Calculated properties

| Compound | Space group | System | Theory | Remark | Result |
|---|---|---|---|---|---|
| titanium monosilicide | Pnma | V$_{\mathrm{Ti}}$ migration, self-diffusion, b shortest and a longest axis (b < c < a), element-rich conditions fixed by the pure elements or spontaneous vacancies, secondary phases disregarded | RPBE on r²SCAN geometries | the same calculation in r2SCAN missed its lab check; diffusion in real samples may be far faster | activation energy of diffusion with equilibrium vacancies, Ti-rich 6.39 eV; activation energy of diffusion with equilibrium vacancies, Si-rich 4.91 eV |
| iridium monosilicide | Pnma | vacancy-mediated iron diffusion, substitutional on the Ir site, paired with an Ir vacancy, b < a < c setting, chemical potentials limited by the elemental phases or spontaneous vacancy formation, competing compounds neglected | RPBE on r²SCAN geometries | the same calculation in r2SCAN missed its lab check; an upper bound; diffusion in real samples may be far faster | activation energy of diffusion with equilibrium vacancies, Ir-rich 4.22 eV; activation energy of diffusion with equilibrium vacancies, Si-rich 2.89 eV |
| Nb2N | P-31m | In migration by the vacancy mechanism, on Nb's site, paired with a vacancy of Nb, rich limits set by the pure elements or spontaneous vacancies, ignoring other compounds | optB86b-vdW on r²SCAN geometries | the same calculation in r2SCAN missed its lab check; diffusion in real samples may be far faster | activation energy of diffusion with equilibrium vacancies, Nb-rich 6.00 eV; activation energy of diffusion with equilibrium vacancies, N-rich 4.43 eV |
| tungsten carbide | P-6m2 | vacancy-mediated potassium diffusion, W-substitutional, in a pair with V_W, rich limits at Δμ$_i$ = 0 or zero vacancy formation energy, whichever is reached first, without other compounds | PBEsol on r²SCAN geometries | the same calculation in r2SCAN missed its lab check; may not be converged with the cell's size; diffusion in real samples may be far faster | activation energy of diffusion with equilibrium vacancies, W-rich 8.78 eV; activation energy of diffusion with equilibrium vacancies, C-rich 8.29 eV |
| dititanium nitride | P4$_2$/mnm | vacancy-mediated lanthanum diffusion, Ti-substitutional, in a pair with V_Ti, rich limits at Δμ$_i$ = 0 or zero vacancy formation energy, whichever is reached first, without other compounds | DFT-r2SCAN | this method missed its lab check; diffusion in real samples may be far faster | activation energy of diffusion with equilibrium vacancies, Ti-rich 5.53 eV; activation energy of diffusion with equilibrium vacancies, N-rich 3.33 eV |
| tantalum nitride | P-62m | vacancy-mediated copper diffusion, Ta-substitutional, in a pair with V_Ta, rich limits at Δμ$_i$ = 0 or zero vacancy formation energy, whichever is reached first, without other compounds | RPBE on r²SCAN geometries | the same calculation in r2SCAN missed its lab check; may not be converged with the cell's size; diffusion in real samples may be far faster | activation energy of diffusion with equilibrium vacancies, Ta-rich 5.73 eV; activation energy of diffusion with equilibrium vacancies, N-rich 3.76 eV |
| Nb$_4$N$_3$ | I4/mmm | vacancy-mediated nickel diffusion, Nb-substitutional, in a pair with V_Nb, rich limits at Δμ$_i$ = 0 or zero vacancy formation energy, whichever is reached first, without other compounds | RPBE on r²SCAN geometries | the same calculation in r2SCAN missed its lab check; a lower path may be missing; diffusion in real samples may be far faster | activation energy of diffusion with equilibrium vacancies, Nb-rich 4.11 eV; activation energy of diffusion with equilibrium vacancies, N-rich 2.73 eV |
| tantalum hemicarbide | P-3m1 | vacancy-mediated yttrium diffusion, Ta-substitutional, in a pair with V_Ta, rich limits at Δμ$_i$ = 0 or zero vacancy formation energy, whichever is reached first, without other compounds | PBEsol on r²SCAN geometries | the same calculation in r2SCAN missed its lab check; diffusion in real samples may be far faster | activation energy of diffusion with equilibrium vacancies, Ta-rich 8.66 eV; activation energy of diffusion with equilibrium vacancies, C-rich 7.66 eV |